First-principles data

1. Y5PdCu4 (P4/mmm): PBEsol frequency of the lowest Γ-point optical mode (negative values denote imaginary frequencies) 44.70 cm^-1
2. tetragonal CoNi₄Si₁₀ (I4/m, #87): SevenNet-l3i5 (machine-learned potential) frequency of the lowest Γ-point optical mode (negative values denote imaginary frequencies) 107.0 cm^-1
3. tetragonal Ta₄MoC₄ (I4/m, #87): PBEsol frequency of the lowest Γ-point optical mode (negative values denote imaginary frequencies) 145.8 cm^-1
4. orthorhombic TiCoAl (Cmcm, #63): PBEsol frequency of the lowest Γ-point optical mode (negative values denote imaginary frequencies) 180.4 cm^-1
5. orthorhombic CaMg₂Ir (Cmcm, #63): MACE-MPA-0 (machine-learned potential) frequency of the lowest Γ-point optical mode (negative values denote imaginary frequencies) 57.37 cm^-1
6. tetragonal Mg₃AuAg₂ (P4/mmm, #123): PET-OMAD-S (machine-learned potential) frequency of the lowest Γ-point optical mode (negative values denote imaginary frequencies) 67.97 cm^-1
7. IrCu3Al6 (P3m1): PET-OMAD-S (machine-learned potential) frequency of the lowest Γ-point optical mode (negative values denote imaginary frequencies) 78.70 cm^-1
8. orthorhombic Ga₄AlPSb₄ (Imm2, #44): PBEsol frequency of the lowest Γ-point optical mode (negative values denote imaginary frequencies) 44.57 cm^-1